Q: What does HSE06 give for a (10-11)-oriented surface of Zr2N2Se in P63/mmc (film thickness 12.2 Å)?
A: The surface energy is 1.7 J/m2.

Q: What does r2SCAN give for a (001)-oriented surface of In8Mg in I4/mmm (film thickness 9.8 Å) (remark: doubtful)?
A: The surface energy is 0.3 J/m2.

Task: estimate the SG4 result for YPt2Cu in P4/mmm.
Answer: density of states within about 0.4 eV of the Fermi level 0.171 states/eV per atom

Q: What does HSE06 give for a (010)-oriented surface of AlGa3SeTe5 in Cm (film thickness 4.1 Å)?
A: The surface energy is 0.2 J/m2.

Task: estimate the r2SCAN+SOC result for a (11-20)-oriented surface of AlAuV4C2 in P-6m2 (film thickness 7.2 Å) (remark: doubtful: it includes the strain energy of another functional's geometry).
Answer: surface energy 2.8 J/m2

Q: What does r2SCAN+rVV10 give for a neutral Te vacancy in Cs2TeCl4I2 in I4/mmm (36-atom cell)?
A: The net spin moment of the cell is 4 μB and the largest spin moment on one atom is 0.772 μB.

Task: estimate the PET-OMat-S (machine-learned potential) result for Zr6N in P-31m.
Answer: energy of formation -0.5 eV/atom

Task: estimate the HSE06 result for Al4La3Si6 in P-3m1.
Answer: density of states within about 0.4 eV of the Fermi level 0.287 states/eV per atom

Q: What does optB88-vdW give for a vanadium-on-Cr substitution in C11b AlCr2 in I4/mmm (substituted fraction x = 1/18) (remark: doubtful: it includes the strain energy of another functional's geometry)?
A: The substitution energy is -0.1 eV.

Task: estimate the PBEsol result for the (11-20) surface of Ag2GaAl4 in R-3m (4.5 Å film).
Answer: work function 4.3 eV

Q: What does PBEsol give for a Mo-on-Al substitution (Mo_Al) (site 1 of 3) in h-Al2Ti (substituted fraction x = 1/24)?
A: The substitution energy is 0.7 eV.

Task: estimate the PBEsol result for a neutral Si vacancy (site 1 of 7) in Si13C in Imm2 (28-atom cell, C-rich).
Answer: defect formation energy 2.4 eV